{"formula": "Pb3 S1 Te2", "sg": "Immm", "case": "+3% biaxial strain in (010), no Poisson relaxation", "xc": "PBEsol", "remark": "doubtful", "electron effective mass m* [m_0]": 0.14}
{"formula": "Ag1 Lu1 S2", "sg": "I4_1md", "case": "3 GPa", "xc": "mBEEF", "electron effective mass m* [m_0]": 0.30}
{"formula": "As1 F1 S1", "sg": "P2_1", "xc": "rVV10", "electron effective mass m* [m_0]": 0.64}
{"formula": "CH4N2Se", "sg": "P-42_1m", "case": "under biaxial strain of +3% in the (001) plane", "xc": "LDA", "remark": "doubtful: the result may have an error that comes from the set-up or the analysis", "electron effective mass m* [m_0]": 2.02}